{"compound": "Bi2S3", "space_group": "R-3m, #166", "measured": "Bi2S3 (Pnma): smallest direct gap 1.7 eV (electrodeposited film)", "method": "PBE0@PBE", "calculated lowest direct bandgap [eV]": 1.622}
{"compound": "Sn3BaO4", "system": "free-standing 2D crystal", "method": "SCAN", "remark": "doubtful", "conduction band minimum below the vacuum level [eV]": 0.94}
{"compound": "ScInGa2O6", "space_group": "R3", "system": "+0.75% biaxial strain in the (0001) plane", "method": "MACE-MPA-0 (machine-learned potential)", "ΔE vs. the undeformed cell [meV atom⁻¹]": 1.389, "mean biaxial stress (tension positive) [GPa]": 2.624}
{"compound": "RbVCrO6", "space_group": "Imma", "system": "at 4 GPa", "method": "LDA", "hole conductivity effective mass (directional harmonic mean) [m0]": 0.839}
{"compound": "NiAs-type TiAs", "space_group": "P6_3/mmc, #194", "system": "biaxial ε_∥ = +1.6%, (0001) plane", "method": "optB86b-vdW", "remark": "without LO-TO splitting", "maximum zone-center phonon frequency (no LO-TO splitting) [cm⁻¹]": 265}
{"compound": "SnPt2S2Te3Se", "system": "sheet, -2.4% uniaxial strain along a shortest lattice vector", "method": "PBE0@PBE", "remark": "doubtful", "conduction band minimum below the vacuum level [eV]": 3.78}
{"compound": "Zr5HfC3N3", "space_group": "Cm, #8", "system": "in the HfTi5C3N3 lattice", "method": "SCAN", "electronic density of states near the Fermi level (within about 0.4 eV) [states/eV per atom]": 0.193}
{"compound": "ordered Zr0.5Hf0.5O2", "space_group": "Cmmm, #65", "method": "PET-MAD-S 1.6 (machine-learned potential)", "average volume per atom [Å³ per atom]": 12.7}
{"compound": "Co8WNb2Ta", "space_group": "R3m, #160", "system": "ferromagnetically ordered", "method": "PBE", "formation energy from the elements [eV/atom]": -0.13}
{"compound": "ZnSc2SiO6", "space_group": "P2_1/c, #14", "system": "applied [100]–[010] shear of +2.25%", "method": "LDA", "remark": "doubtful", "hole conductivity effective mass (directional harmonic mean) [m0]": 2.304}
{"compound": "TiSnPb2O6", "space_group": "P4mm, #99", "system": "biaxial ε_∥ = -2%, (001) plane", "method": "PBEsol", "(001) out-of-plane strain [%]": 4.173}
{"compound": "Cd3Se2Te", "space_group": "P3m1", "system": "P3m1 order with 33% unlike pairs", "method": "PBEsol", "formation energy from the elements [eV/atom]": -0.48}